Computed values

At the MACE-MPA-0 (machine-learned potential) level, germanium at the oxygen position (3-fold site) in monoclinic O2Zr (space group P2_1/c, monoclinic) (on 1 of 16 sublattice sites) shows a substitution energy E_sub of 8.94 eV.
At the r2SCAN level, S substituting for F in AgCrTeF2 (space group P2/m) (1 in 12) shows a substitution energy E_sub of 3.67 eV.
At the PBEsol level, rubidium at the potassium position in HKO (space group P2_1/c, monoclinic) (on 1 of 24 sublattice sites) shows a substitution energy E_sub of 0.14 eV.
At the SCAN+rVV10 level, arsenic at the sulfur position (site 6 of 8) in hafnium titanium tin sulfide (HfTi2SnS8) (space group P3m1, trigonal) (on 1 of 24 sublattice sites) (remark: doubtful: it includes the strain energy of another functional's geometry) shows a substitution energy E_sub of 2.42 eV.
At the PBEsol level, hafnium at the strontium position (14-fold site) in Sr-Al compound Sr5Al6 (space group P-6m2, hexagonal) (on 1 of 20 sublattice sites) shows a substitution energy E_sub of 0.65 eV.
According to PBEsol, tellurium at the phosphorus position in GeHg2P4Si (space group I-4, tetragonal) (on 1 of 20 sublattice sites) (remark: doubtful) has a substitution energy E_sub of 0.99 eV.
At the rev-vdW-DF2 level, scandium at the zirconium position in Zr-Au-Cu compound Zr3Au3Cu2 (space group P-62m, hexagonal) (on 1 of 9 sublattice sites) (remark: doubtful: it includes the strain energy of another functional's geometry) shows a substitution energy E_sub of -0.51 eV.
At the PET-OMat-S (machine-learned potential) level, Cu substituting for Mn in V6MnIn (space group Pm-3) (1 in 4) shows a substitution energy E_sub of 0.50 eV.
According to r2SCAN, antimony at the sulfur position in K2O3SW (space group P-1, triclinic) (on 1 of 4 sublattice sites) has a substitution energy E_sub of 3.53 eV.
At the r2SCAN level, Pb substituting for In in In2Ga2PAs3 (space group Amm2) (1 in 8) (remark: doubtful) shows a substitution energy E_sub of 1.56 eV.
According to r2SCAN, chlorine at the phosphorus position in hafnium iron phosphide (Hf4FeP) (space group P4/mcc, tetragonal) (on 1 of 4 sublattice sites) has a substitution energy E_sub of 1.74 eV.
At the HSE06 level, aluminum at the gallium position in titanium gallium carbide (Ti3GaC) (space group R-3m, rhombohedral) (on 1 of 7 sublattice sites) shows a substitution energy E_sub of 0.16 eV.
At the PBEsol level, Cd substituting for Mg in MgC2 (space group P42/mnm) (1 in 16) shows a substitution energy E_sub of 1.99 eV.
According to HSE06, strontium at the potassium position (8-fold site) in potassium zinc fluoride (K3ZnF6) (space group I4/m, tetragonal) (on 1 of 9 sublattice sites) has a substitution energy E_sub of -6.64 eV.
At the MACE-MPA-0 (machine-learned potential) level, cadmium at the magnesium position in Mg-Y-Pt compound Mg2YPt9 (space group P4/mmm, tetragonal) (on 1 of 4 sublattice sites) shows a substitution energy E_sub of 1.67 eV.
According to PBEsol, lithium at the gallium position in Hf-Cu-Ga compound Hf2Cu2Ga (space group P4/mbm, tetragonal) (on 1 of 6 sublattice sites) has a substitution energy E_sub of 1.74 eV.